Crystal & Symmetry & Theory & Result \\
\hline
La$_3$Cu$_2$Sn$_3$ & Cmcm & r²SCAN & density 7.18 g/cm^3; energy above the convex hull of competing phases 49 meV atom⁻¹; cohesive energy (E$_{coh}$) 4.35 eV per atom; total DOS at the Fermi energy 0.48 per eV per atom \\
Sc$_2$SnTe & R$\bar{3}$m & r²SCAN & density 5.41 g/cm^3; energy above the convex hull of competing phases 38 meV atom⁻¹; cohesive energy (E$_{coh}$) 4.39 eV per atom; total DOS at the Fermi energy 0.19 per eV per atom \\
CaAlGeH & P4/nmm & r²SCAN & density 3.37 g/cm^3; energy above the convex hull of competing phases 27 meV atom⁻¹; cohesive energy (E$_{coh}$) 3.51 eV per atom \\
Fe3Pd8 & C2/m & r²SCAN & density 10.73 g/cm^3; energy above the convex hull of competing phases 7 meV atom⁻¹; cohesive energy (E$_{coh}$) 4.41 eV per atom; total DOS at the Fermi energy 0.49 per eV per atom \\